DFT results

Be4 Cd1 Se8 Zn3 (P3m1) by rSCAN (remark: doubtful: it includes the strain energy of another functional's geometry) → enthalpy of formation -0.82 eV per atom
RbMgSbCl6 (P312) by DFT-HSE06 → volume per atom 32.1 Å³/atom